Simulation summary

crystal & space group & experimental value & functional & formation energy [eV/atom] \\
\hline
TiO2 (titanium dioxide) & I4/m, no. 87 & TiO2 (rutile, P42/mnm): formation enthalpy -944.75 kJ/mol (298.15 K, oxygen combustion calorimetry) & DFT (PBE) & -3.02 \\
CrNbVO6 (chromium niobium vanadium oxide) & Pc, no. 7 & - & hybrid DFT (HSE06) & -2.58 \\
GdNBr3 & F222, no. 22 & - & DFT (r2SCAN) & -1.69 \\
Cs2TiCl6 (cesium hexachlorotitanate) & Fm-3m, no. 225 & formation enthalpy -1797 kJ/mol, or -2.069 eV/atom & r2SCAN+U+rVV10 & -2.12 \\